zinc-blende GaP in F-43m, #216, -3% biaxial strain in the (111) plane / MACE-MPA-0 (machine-learned potential) / E(ε) − E(0) 19.59 meV/atom / mean biaxial stress (tension positive) -5.133 GPa
rhombohedral LaAlO3 in R-3c, +0.5% biaxial strain in the (0001) plane / PET-OMat-S (machine-learned potential) / E(ε) − E(0) 0.708 meV/atom / mean biaxial stress (tension positive) 2.020 GPa
ordered Si0.5Sn0.5 in P-6m2, #187, -0.8% biaxial strain in the (0001) plane / GFN1-xTB (tight binding) / E(ε) − E(0) 1.022 meV/atom / mean biaxial stress (tension positive) -0.752 GPa
B1 SrS, +3% biaxial strain in the (111) plane / LDA / E(ε) − E(0) 13.69 meV/atom / mean biaxial stress (tension positive) 2.751 GPa
WC-type ZrTe, +2.4% uniaxial strain along [0001], other dimensions held / PET-OMAD-S (machine-learned potential) / E(ε) − E(0) 8.406 meV/atom / uniaxial normal stress (compression negative) 4.689 GPa
fcc La in Fm-3m, #225, +2% biaxial strain in the (001) plane, other dimensions held / CHGNet 0.3.0 (machine-learned potential) / E(ε) − E(0) 4.874 meV/atom / mean biaxial stress (tension positive) 0.861 GPa
Li3Sb in Fm-3m, #225, +1.6% uniaxial strain along [110] / GGA-PBE / E(ε) − E(0) 0.786 meV/atom / uniaxial normal stress (compression negative) 0.889 GPa
ordered Ga0.5Al0.5P0.5Sb0.5 in Pmm2, #25, -3.6% uniaxial strain along [010], other dimensions held / TPSS / E(ε) − E(0) 13.50 meV/atom / uniaxial normal stress (compression negative) -4.931 GPa
HfSiC2 in P-4m2, -2% uniaxial strain along [100] / GGA-PBEsol / E(ε) − E(0) 4.467 meV/atom / uniaxial normal stress (compression negative) -5.667 GPa
O3-NaRhO2 in R-3m, -4.5% biaxial strain in the (0001) plane, other dimensions held / PET-OMat-S (machine-learned potential) / E(ε) − E(0) 52.81 meV/atom / mean biaxial stress (tension positive) -18.54 GPa
BaCO3 in R3m, #160, +4.5% uniaxial strain along [0001], other dimensions held / PBE+D3(BJ) / E(ε) − E(0) 2.838 meV/atom / uniaxial normal stress (compression negative) 1.655 GPa
SrGaSnH in P3m1, #156, +1.6% biaxial strain in the (0001) plane, other dimensions held / PBE+D3(BJ) / E(ε) − E(0) 4.664 meV/atom / mean biaxial stress (tension positive) 2.034 GPa
BeZnSeTe in P3m1, #156, -0.5% biaxial strain in the (0001) plane / optB86b-vdW+U / E(ε) − E(0) 0.468 meV/atom / mean biaxial stress (tension positive) -0.674 GPa
GaBP2 in R3m, +5.4% shear strain between [0001] and [1-100] / PET-OMAD-S (machine-learned potential) / E(ε) − E(0) 7.854 meV/atom / shear stress 3.051 GPa
L12 MgAg3, -2.4% biaxial strain in the (001) plane / GGA-PBEsol (remark: doubtful) / E(ε) − E(0) 4.444 meV/atom
rutile RuO2, -0.5% uniaxial strain along [110] / PET-OMat-S (machine-learned potential) / E(ε) − E(0) 0.355 meV/atom / uniaxial normal stress (compression negative) -2.119 GPa
ordered In0.5Al0.5N in R3m, #160, +0.5% biaxial strain in the (0001) plane / PET-MAD-S 1.6 (machine-learned potential) / E(ε) − E(0) 0.725 meV/atom / mean biaxial stress (tension positive) 1.785 GPa
Li3As in P6_3/mmc, #194, +3% uniaxial strain along [0001], other dimensions held / PBEsol+D3(BJ) / E(ε) − E(0) 3.741 meV/atom / uniaxial normal stress (compression negative) 2.977 GPa
SiC in Cmmm, #65, +4.5% shear strain between [010] and [100] / LDA / E(ε) − E(0) 1.242 meV/atom / shear stress 0.668 GPa
w-BN in P63mc, +2% biaxial strain in the (10-10) plane / non-SCC DFTB (tight binding) / E(ε) − E(0) 10.68 meV/atom / mean biaxial stress (tension positive) 12.75 GPa
zinc-blende CdSe in F-43m, -0.8% uniaxial strain along [001] / MACE-MPA-0 (machine-learned potential) / E(ε) − E(0) 0.113 meV/atom / uniaxial normal stress (compression negative) -0.147 GPa
zinc-blende ZnSe, +1.5% biaxial strain in the (001) plane / PET-MAD-S 1.6 (machine-learned potential) / E(ε) − E(0) 2.644 meV/atom / mean biaxial stress (tension positive) 1.191 GPa
ScAlN2 in P4/nmm, +2.4% biaxial strain in the (001) plane / RPBE / E(ε) − E(0) 11.36 meV/atom / mean biaxial stress (tension positive) 7.094 GPa
fluorite-type TiH2, +2% biaxial strain in the (001) plane / PET-MAD-S 1.6 (machine-learned potential) / E(ε) − E(0) 1.439 meV/atom / mean biaxial stress (tension positive) 1.645 GPa
Ga2AlAs3 in I-4m2, #119, +0.75% uniaxial strain along [100] / PET-MAD-S 1.6 (machine-learned potential) / E(ε) − E(0) 0.434 meV/atom / uniaxial normal stress (compression negative) 0.792 GPa
rock-salt MgO, -1% biaxial strain in the (111) plane / PBE+D3(BJ) / E(ε) − E(0) 2.376 meV/atom / mean biaxial stress (tension positive) -4.108 GPa
wurtzite ZnO in P6_3mc, #186, -0.8% biaxial strain in the (0001) plane / Tersoff (force field) / E(ε) − E(0) 1.049 meV/atom / mean biaxial stress (tension positive) -1.797 GPa
zinc-blende ZnS, +1% uniaxial strain along [111] / PET-MAD-S 1.6 (machine-learned potential) / E(ε) − E(0) 0.693 meV/atom / uniaxial normal stress (compression negative) 1.155 GPa
rock-salt TiC, -1.5% uniaxial strain along [111] / MEAM (force field) / E(ε) − E(0) 2.531 meV/atom / uniaxial normal stress (compression negative) -4.998 GPa
cubic BAs in F-43m, +2.4% biaxial strain in the (110) plane, other dimensions held / GFN1-xTB (tight binding) / E(ε) − E(0) 17.87 meV/atom / mean biaxial stress (tension positive) 8.626 GPa
GaAl2N3 in P3m1, #156, -3% biaxial strain in the (0001) plane / rSCAN / E(ε) − E(0) 32.56 meV/atom / mean biaxial stress (tension positive) -16.90 GPa
antifluorite Na2O, -3% uniaxial strain along [001], other dimensions held / GGA-PBEsol / E(ε) − E(0) 4.445 meV/atom / uniaxial normal stress (compression negative) -3.356 GPa